Compound & System & Method & Remark & Result \\
\hline
non-crystalline InGaZnO4 & In atom (neighbours O at 2.07, 2.16, 2.18, 2.19, 2.33 and 2.36 Å; nearest metal Ga at 3.15 Å; 3.94 Å from the defect) at an O vacancy with one H 2.5 Å away (charge 0; as H on metal; the missing O was bonded to 2 In and 2 Zn; the metals nearest to the vacant site are In at 2.3 Å, Zn at 2.4 Å, Zn at 2.4 Å, In at 2.8 Å and Zn at 2.9 Å) & LAK on r2SCAN geometries & a learned potential made the glass; it may ionize in a larger cell; this form is never the stable one in HSE06 & net s spin on the atom (in its PAW sphere) 0.007 electrons; net p spin on the atom (in its PAW sphere) 0.000 electrons; net d spin on the atom (in its PAW sphere) 0.000 electrons \\
In-Ga-Zn oxide (amorphous, 1:1:2 metal atomic ratio) & O atom (neighbours Zn at 1.91 Å (which has 3 O), Zn at 1.94 Å (4 O), Zn at 2.01 Å (4 O), Zn at 2.14 Å (4 O); 3.49 Å from the defect) at an O vacancy holding one H (charge 0; as H on metal; the missing O was bonded to 2 In and 2 Zn; nearest metals In at 2.0 Å, Zn at 2.1 Å, In at 2.2 Å, Zn at 2.2 Å and Zn at 3.5 Å) & LAK on r2SCAN geometries & a learned potential made the glass; this form is never the stable one in HSE06 & net s spin on the atom (in its PAW sphere) 0.003 electrons; net p spin on the atom (in its PAW sphere) 0.038 electrons \\
In-Ga-Zn oxide (amorphous, 1:3:2 metal atomic ratio) & H atom (neighbours Ga at 1.67 Å (which has 3 O), Zn at 1.75 Å (3 O); nearest O at 2.79 and 2.94 Å) at an O vacancy holding one H (charge 0; as H on metal; the missing O was bonded to 2 Ga and 1 Zn; nearest metals Ga at 2.0 Å, Zn at 2.0 Å, Ga at 2.1 Å, Ga at 3.4 Å and Zn at 3.9 Å) & LAK on r2SCAN geometries & a learned potential made the glass; this form is never the stable one in HSE06 & net s spin on the atom (in its PAW sphere) 0.014 electrons \\
amorphous In-Ga-Zn oxide (In:Ga:Zn = 3:1:1) & In atom (neighbours O at 2.14, 2.15, 2.21, 2.26, 2.27 and 2.31 Å; nearest metal Ga at 3.21 Å; 4.72 Å from the defect) at an O vacancy holding one H (charge 0; as H on metal; the missing O was bonded to 3 In; nearest metals In at 2.0 Å, In at 2.1 Å, In at 2.1 Å, Ga at 3.5 Å and In at 3.8 Å) & HSE06 on r2SCAN geometries & a learned potential made the glass; it may ionize in a larger cell; this form is never the stable one in HSE06 & net s spin on the atom (in its PAW sphere) 0.004 electrons; net p spin on the atom (in its PAW sphere) 0.002 electrons; net d spin on the atom (in its PAW sphere) 0.001 electrons \\
amorphous In-Ga-Zn oxide (In:Ga:Zn = 4:1:1) & Zn atom (neighbours O at 1.88, 1.90 and 2.05 Å; nearest metal In at 2.90 Å; 1.92 Å from the defect) at an O vacancy with one H 3.5 Å away (charge 0; as H on metal; the missing O was bonded to 2 In, 1 Ga and 1 Zn; the metals nearest to the vacant site are Zn at 1.9 Å, In at 1.9 Å, Zn at 2.7 Å, In at 2.7 Å and In at 3.5 Å) & HSE06 on r2SCAN geometries & a learned potential made the glass; it may ionize in a larger cell; this form is never the stable one in HSE06 & net s spin on the atom (in its PAW sphere) 0.049 electrons; net p spin on the atom (in its PAW sphere) 0.051 electrons; net d spin on the atom (in its PAW sphere) 0.008 electrons \\
amorphous In-Ga-Zn oxide (In:Ga:Zn = 2:1:1) & O atom (neighbours Zn at 2.01 Å (which has 4 O), In at 2.16 Å (5 O), In at 2.23 Å (5 O), In at 2.31 Å (6 O); 2.75 Å from the defect) at an O vacancy with one H 2.3 Å away (charge 0; as H on metal; the missing O was bonded to 4 In; the metals nearest to the vacant site are In at 1.9 Å, In at 2.3 Å, In at 2.6 Å, In at 2.8 Å and In at 3.5 Å) & HSE06 on r2SCAN geometries & a learned potential made the glass; this form is never the stable one in HSE06 & net s spin on the atom (in its PAW sphere) 0.004 electrons; net p spin on the atom (in its PAW sphere) 0.025 electrons \\
amorphous In-Ga-Zn oxide (In:Ga:Zn = 1:3:6) & H atom (neighbours Ga at 1.56 Å (which has 3 O), Zn at 1.98 Å (4 O); nearest O at 2.17 and 2.59 Å) at an O vacancy holding one H (charge 0; as H on metal; the missing O was bonded to 1 In, 2 Ga and 1 Zn; nearest metals Zn at 1.7 Å, Ga at 1.9 Å, Ga at 2.3 Å, In at 2.7 Å and Ga at 3.2 Å) & LAK on r2SCAN geometries & a learned potential made the glass; it may ionize in a larger cell; this form is never the stable one in HSE06 & net s spin on the atom (in its PAW sphere) 0.003 electrons \\
amorphous indium-zinc oxide (2:1 In:Zn) & O atom (neighbours Zn at 1.92 Å (which has 3 O), In at 2.14 Å (6 O), In at 2.16 Å (4 O), Zn at 2.16 Å (4 O); 2.55 Å from the defect) at an O vacancy with one H 2.6 Å away (charge 0; as H on metal; the missing O was bonded to 3 In and 1 Zn; the metals nearest to the vacant site are In at 1.8 Å, Zn at 1.9 Å, In at 2.2 Å, In at 2.7 Å and In at 3.4 Å) & HSE06 on r2SCAN geometries & a learned potential made the glass; the structure isn't a minimum in HSE06; it may ionize in a larger cell; this form is never the stable one in HSE06 & net s spin on the atom (in its PAW sphere) 0.005 electrons; net p spin on the atom (in its PAW sphere) 0.043 electrons \\
amorphous indium-zinc oxide (5:1 In:Zn) & In atom (neighbours O at 2.10, 2.15, 2.16 and 2.23 Å; H at 1.86 Å; nearest metal Zn at 3.10 Å; 1.86 Å from the defect) at an O vacancy holding one H (charge 0; as H on metal; the missing O was bonded to 3 In; nearest metals In at 2.1 Å, In at 2.1 Å, In at 2.2 Å, In at 3.1 Å and Zn at 3.5 Å) & HSE06 on r2SCAN geometries & a learned potential made the glass; the structure isn't a minimum in HSE06; it may ionize in a larger cell; this form is never the stable one in HSE06 & net s spin on the atom (in its PAW sphere) 0.009 electrons; net p spin on the atom (in its PAW sphere) 0.010 electrons; net d spin on the atom (in its PAW sphere) 0.002 electrons \\
In-Ga-Zn oxide (amorphous, 5:1:6 metal atomic ratio) & O atom (neighbours Zn at 1.90 Å (which has 3 O), Zn at 2.00 Å (4 O), In at 2.05 Å (4 O); 2.77 Å from the defect) at an O vacancy with one H 2.7 Å away (charge 0; as H on metal; the missing O was bonded to 1 In and 3 Zn; the metals nearest to the vacant site are Zn at 1.9 Å, Zn at 2.0 Å, In at 2.2 Å, Zn at 2.2 Å and Zn at 3.1 Å) & LAK on r2SCAN geometries & a learned potential made the glass; it may ionize in a larger cell; this form is never the stable one in HSE06 & net s spin on the atom (in its PAW sphere) 0.006 electrons; net p spin on the atom (in its PAW sphere) 0.022 electrons \\
amorphous In-Ga-Zn oxide (In:Ga:Zn = 1:4:1) & Ga atom (neighbours O at 1.84, 1.85 and 1.85 Å; nearest metal Ga at 3.06 Å; 1.69 Å from the defect) with the most spin in its sphere at an O vacancy with one H 4.3 Å away (charge 0; as H on metal; the missing O was bonded to 3 Ga; the metals nearest to the vacant site are Ga at 1.7 Å, Zn at 2.0 Å, In at 2.1 Å, Ga at 3.1 Å and Zn at 3.4 Å) & LAK on r2SCAN geometries & a learned potential made the glass; this form is never the stable one in HSE06 & net s spin on the atom (in its PAW sphere) 0.095 electrons; net p spin on the atom (in its PAW sphere) 0.105 electrons; net d spin on the atom (in its PAW sphere) 0.006 electrons \\
In-Ga-Zn oxide (amorphous, 2:3:1 metal atomic ratio) & In atom (neighbours O at 2.09, 2.09, 2.10, 2.12 and 2.27 Å; nearest metal Zn at 3.25 Å; 4.39 Å from the defect) at an O vacancy holding one H (charge 0; as H on metal; the missing O was bonded to 1 In, 2 Ga and 1 Zn; nearest metals Ga at 1.9 Å, Zn at 2.1 Å, Ga at 2.5 Å, In at 2.7 Å and Ga at 3.3 Å) & HSE06 on r2SCAN geometries & a learned potential made the glass; it may ionize in a larger cell; this form is never the stable one in HSE06 & net s spin on the atom (in its PAW sphere) 0.012 electrons; net p spin on the atom (in its PAW sphere) 0.004 electrons; net d spin on the atom (in its PAW sphere) 0.000 electrons \\
non-crystalline Ga2O3 & O atom (neighbours Ga at 1.84 Å (which has 4 O), Ga at 1.86 Å (4 O), Ga at 1.89 Å (4 O); 3.93 Å from the defect) at an O vacancy holding one H (charge 0; as H on metal; the missing O was bonded to 3 Ga; nearest metals Ga at 1.5 Å, Ga at 2.0 Å, Ga at 3.0 Å, Ga at 3.2 Å and Ga at 3.3 Å) & DFT (r2SCAN) & a learned potential made the glass; this form is never the stable one in HSE06 & net s spin on the atom (in its PAW sphere) 0.009 electrons; net p spin on the atom (in its PAW sphere) 0.070 electrons \\
amorphous In-Ga oxide (In:Ga = 1:2) & In atom (neighbours O at 2.08, 2.12, 2.12, 2.17 and 2.33 Å; nearest metal In at 3.18 Å; 2.23 Å from the defect) at an O vacancy with one H 3.7 Å away (charge 0; as H on metal; the missing O was bonded to 3 Ga; the metals nearest to the vacant site are Ga at 1.7 Å, In at 2.2 Å, In at 2.3 Å, In at 3.0 Å and Ga at 3.4 Å) & LAK on r2SCAN geometries & a learned potential made the glass; this form is never the stable one in HSE06 & net s spin on the atom (in its PAW sphere) 0.010 electrons; net p spin on the atom (in its PAW sphere) 0.011 electrons; net d spin on the atom (in its PAW sphere) 0.009 electrons \\
amorphous gallium-zinc oxide (2:1 Ga:Zn) & O atom (neighbours Ga at 1.84 Å (which has 4 O), Ga at 1.85 Å (4 O), Ga at 2.14 Å (3 O); 3.83 Å from the defect) at an O vacancy holding one H (charge 0; as H on metal; the missing O was bonded to 2 Ga and 1 Zn; nearest metals Ga at 1.8 Å, Zn at 2.0 Å, Ga at 2.4 Å, Ga at 2.6 Å and Zn at 3.2 Å) & HSE06 on r2SCAN geometries & a learned potential made the glass; it may ionize in a larger cell; this form is never the stable one in HSE06 & net s spin on the atom (in its PAW sphere) 0.011 electrons; net p spin on the atom (in its PAW sphere) 0.038 electrons \\
In-Ga-Zn oxide (amorphous, 1:1:4 metal atomic ratio) & O atom (neighbours Zn at 1.95 Å (which has 4 O), Zn at 1.95 Å (4 O), Zn at 1.98 Å (3 O), Zn at 2.03 Å (4 O); 2.63 Å from the defect) at an O vacancy (charge +1; the missing O was bonded to 4 Zn; nearest metals Zn at 1.8 Å, Zn at 2.1 Å, Zn at 3.1 Å, Zn at 3.2 Å and In at 3.4 Å) & HSE06 on r2SCAN geometries & a learned potential made the glass; it may ionize in a larger cell; this form is never the stable one in HSE06 & net s spin on the atom (in its PAW sphere) 0.009 electrons; net p spin on the atom (in its PAW sphere) 0.050 electrons \\